Simulation summary

Q: What does r2SCAN give for Sc3NiIr in Pmmn, orthorhombic?
A: The mean imaginary dielectric constant ε₂ due to interband transitions at wavelengths of 800 to 2500 nm is 29.

Task: estimate the r2SCAN result for ZrTaCu2Ge4 in P4mm, tetragonal.
Answer: mean imaginary dielectric constant ε₂ due to interband transitions at wavelengths of 800 to 2500 nm 31

Task: estimate the r2SCAN result for ordered Hf0.5Zr1.5GeC in P3m1, trigonal.
Answer: mean imaginary dielectric constant ε₂ due to interband transitions at wavelengths of 800 to 2500 nm 21

Q: What does r2SCAN give for NaAuGe in Imm2, orthorhombic?
A: The mean imaginary dielectric constant ε₂ due to interband transitions at wavelengths of 800 to 2500 nm is 14.

Q: What does r2SCAN give for BaNiSn in Pnma?
A: The mean imaginary dielectric constant ε₂ due to interband transitions at wavelengths of 800 to 2500 nm is 28.

Task: estimate the r2SCAN result for ZrPd7Al2 in I4/mmm, tetragonal.
Answer: mean imaginary dielectric constant ε₂ due to interband transitions at wavelengths of 800 to 2500 nm 26

Q: What does r2SCAN give for HfAu8 in I4/mmm?
A: The mean imaginary dielectric constant ε₂ due to interband transitions at wavelengths of 800 to 2500 nm is 49.

Q: What does r2SCAN give for Ba3Al2Sn3 in Cmcm, orthorhombic?
A: The mean imaginary dielectric constant ε₂ due to interband transitions at wavelengths of 800 to 2500 nm is 16.